Simulation summary

Formula & Symmetry & Functional & Formation energy [eV atom⁻¹] \\
\hline
tetragonal Al2RbPS6 & I422 & r2SCAN meta-GGA & -1.04 \\
EuRh4BH2 & Cmmm & r2SCAN meta-GGA & -0.38 \\